DFT results

Zn at the coincidence interface of Mo(110) with two sheets of graphene, one solute atom per 1.12 nm², matched at 16:22 surface cells, rotated by 6.2°, graphene strained by -0.1% and -2.6%
functional: RPBE+D4
remark: the same calculation in r2SCAN missed its lab check; an idealized interface, with no sites tried inside the graphene; its dispersion energy is unsure; its electronic state is unsure
strengthening/embrittling energy per solute atom in the Rice-Wang model (solute on the cleaved graphene face, embrittling when negative): 1.31 eV

lanthanum solute at the Σ3[1-10](111) symmetrical tilt grain boundary in body-centered cubic molybdenum, 0.69 nm² per solute atom
functional: r2SCAN meta-GGA
remark: only its sign was checked against measurements
effect of solute on work of separation, per solute atom, Rice-Wang (positive = cohesion-enhancing, negative = embrittling), without solute rearrangement to other surface sites: -1.20 eV
change in ideal work of separation per area, solute remaining where cleavage leaves it: -0.28 J/m²

Σ5 (210)[001] symmetric tilt coincidence-site-lattice boundary in CsCl-type NiAl with W occupying the Al site, 0.73 nm² per solute atom
functional: r2SCAN meta-GGA
remark: not checked against measurements; the host has moments that may be an artifact
change in ideal work of separation per segregant atom, Rice-Wang thermodynamic model, segregant at its most favourable site on either fracture surface (negative if embrittling): 0.51 eV
change in work of separation per area, solute in the most favourable surface site on either side of the fracture: 0.11 J/m²
ΔE_seg,surf vs substitutional site in bulk NiAl, most stable site on either fracture surface, negative if bound: -0.42 eV

B at the coincidence interface of Ru(0001) with TiN(001), one solute atom per 1.01 nm², matched at 16:11 surface cells, rotated by 4.3°, TiN strained by 3.1% and -0.2%
functional: DFT (PBEsol)
remark: the same calculation in r2SCAN missed its lab check; an idealized interface, with no sites tried inside the TiN
change in Griffith work of interfacial separation per solute atom (Rice-Wang, negative if embrittling), solute on the ruthenium fracture surface: 0.43 eV

Zr at the Ir(111)/3C-SiC(111) coincidence interface with Si-terminated SiC, one solute atom per 0.77 nm², with SiC strained 1.9% and 1.9% to fit a 4:3 surface-cell match at 30° rotation
functional: r2SCAN meta-GGA
remark: this method missed its lab check; an idealized interface, with no sites tried inside the SiC; the conductor would break within itself first; includes a transfer of charge that parted faces wouldn't have
Rice-Wang change in work of separation per solute atom, solute on the SiC fracture surface (negative if embrittling): 3.01 eV
segregation-induced change in W_sep per unit area (solute staying on the SiC fracture surface): 0.63 J/m²

Rh-site Cu at the coincidence interface of RhAl(110) on O-terminated α-quartz SiO2(0001), one solute atom per 1.25 nm², with SiO2 strained 0.9% and -1.1% to fit a 10:6 surface-cell match at 0° rotation
functional: RPBE
remark: the same calculation in r2SCAN missed its lab check; an idealized interface, with no sites tried inside the SiO2; the partner has distorted; the conductor would break within itself first; the fracture surfaces are metastable; the bare oxygen-rich face may have a lower form
Rice-Wang change in work of separation per solute atom, solute on the RhAl fracture surface (negative if embrittling): 0.42 eV

Ni at the coincidence interface of Mo(110) with bcc Ta(110), one solute atom per 0.63 nm², matched at 9:8 surface cells, rotated by 19.5°, Ta strained by 1.1% and 1.1%
functional: DFT (PBEsol)
remark: the same calculation in r2SCAN missed its lab check; an idealized interface, with no sites tried inside the Ta; an atom of the conductor has entered the other material
change in Griffith work of interfacial separation per solute atom (Rice-Wang, negative if embrittling), solute on the molybdenum fracture surface: -0.48 eV

C substituting for Si at the coincidence interface of tetragonal MoSi2(110) with TiN(001), one solute atom per 1.06 nm², matched at 6:12 surface cells, rotated by 1.7°, TiN strained by 2.7% and -3.8%
functional: r2SCAN meta-GGA
remark: this method missed its lab check; an idealized interface, with no sites tried inside the TiN
Rice-Wang change in work of separation per solute atom, solute on the MoSi2 fracture surface (negative if embrittling): 0.64 eV
segregation-induced change in W_sep per unit area (solute staying on the MoSi2 fracture surface): 0.10 J/m²